* Hf3Rh3Sb2As (No. 44): r2SCAN magnetic moment 0.00 Bohr magnetons per atom
* LaScSb (No. 139): PBE magnetic moment 0.00 Bohr magnetons per atom
* Sc2Pt2Al (No. 127): r2SCAN magnetic moment 0.00 Bohr magnetons per atom
* Na2CeO3 (sodium cerate) (No. 12): r2SCAN magnetic moment 0.00 Bohr magnetons per atom
* MnGa2 (No. 139): r2SCAN magnetic moment 1.08 Bohr magnetons per atom
* Li3MnF5 (No. 4): PBE magnetic moment 0.00 Bohr magnetons per atom
* MnMoCl4 (P422): r²SCAN+U magnetic moment 0.00 Bohr magnetons per atom
* NaInTeSe (I212121): HSEsol magnetic moment 0.00 Bohr magnetons per atom
* beta′-AgZn (Pm-3m): r2SCAN magnetic moment 0.00 Bohr magnetons per atom
* Ag4MoO4 (No. 216): r2SCAN magnetic moment 0.00 Bohr magnetons per atom
* Li2HfS3 (No. 11): rev-vdW-DF2 magnetic moment 0.00 Bohr magnetons per atom
* Cs5TlTe3 (No. 8): PBE magnetic moment 0.00 Bohr magnetons per atom
* Cr2N (chromium heminitride) (No. 162): r2SCAN magnetic moment 0.00 Bohr magnetons per atom
* alpha-manganous sulfide (No. 225): PBE magnetic moment 2.50 Bohr magnetons per atom
* Mn2NiAl (No. 51): PBE magnetic moment 0.00 Bohr magnetons per atom
* Li2Mo3F12 (P21/c): r²SCAN+U magnetic moment 0.00 Bohr magnetons per atom
* Co8O9 (No. 8): r²SCAN+U magnetic moment 0.00 Bohr magnetons per atom
* TmAu3 (No. 59): PBE (remark: 4f moments left out) magnetic moment 0.00 Bohr magnetons per atom
* MgFeF5 (No. 15): r²SCAN+U magnetic moment 0.00 Bohr magnetons per atom
* Lu3Hf4Nb3O20 (P-1): r²SCANh magnetic moment 0.00 Bohr magnetons per atom
* LaBiO2Cl2 (No. 51): r²SCANh magnetic moment 0.00 Bohr magnetons per atom
* antifluorite Rb2S (Fm-3m): r²SCAN+rVV10 magnetic moment 0.00 Bohr magnetons per atom
* V2Co3IrGa2 (P-4m2): PBE magnetic moment 0.50 Bohr magnetons per atom
* LiTi2Pt3As3 (No. 8): r2SCAN magnetic moment 0.00 Bohr magnetons per atom